Simulation summary

CuAuSi (#216) was studied in r²SCAN+D3(BJ), where its cell volume per atom equals 15.7 Å3/atom.